{"compound": "Ag3SbTe3", "space_group": "No. 148", "method": "HSE06, with r²SCAN's spin-orbit correction", "calculated bandgap of the PV cell absorber [eV]": 0.86}
{"compound": "MgGa2GeN4", "space_group": "No. 121", "method": "HSE06, with r²SCAN's spin-orbit correction", "calculated bandgap of the PV cell absorber [eV]": 3.47}